Computed values

[HSE06] RbK2TeH (P4/mmm), Br substituting for Te, 1 in 8: theoretical largest energy gap near the Fermi level = 2.434 eV, theoretical energy separation between the highest filled and lowest empty states = 0.675 eV, total spin magnetic moment of the cell = 1 Bohr magnetons, largest single-site spin moment (m_max) = 0.014 Bohr magnetons
[HSEsol] (001) Pd2MgAs surface (Pnma), 8.4 Å thick film: theoretical band gap = 0.0 eV
[r²SCAN] VTa4Ge3 (I4/mcm): E_f = -0.4 eV per atom
[BEEF-vdW] Ag4TeSe3S2 (Cm) (remark: doubtful: it includes the strain energy of another functional's geometry): E_f = 0.0 eV per atom
[HSE06] (100) Co4HfAs2 surface (P42/mnm), 3.5 Å thick film: DOS within ~0.2 eV of EF = 0.283 states/eV per atom, DOS spin polarization near EF = 23.57 %, largest single-site spin moment (m_max) = 1.925 Bohr magnetons
[r²SCAN] AlFe14Si (P4/mmm), substitutional Ni on the Fe site (site 3 of 5), 1/28 substitution: DOS within ~0.4 eV of EF = 0.609 states/eV per atom, DOS spin polarization near EF = -44.40 %, total spin magnetic moment of the cell = 69.97 Bohr magnetons, largest single-site spin moment (m_max) = 2.816 Bohr magnetons
[r²SCAN] U3Fe2Si7 (P2/m) (remark: doubtful): DOS within ~0.4 eV of EF = 0.820 states/eV per atom, DOS spin polarization near EF = 51.68 %, largest single-site spin moment (m_max) = 2.167 Bohr magnetons
[HSE06] ZnHgSSe (Pm), neutral antisite S on the Se sublattice (next to 3 Hg and 1 Zn), supercell of 32 atoms: theoretical largest energy gap near the Fermi level = 1.061 eV, theoretical energy separation between the highest filled and lowest empty states = 1.061 eV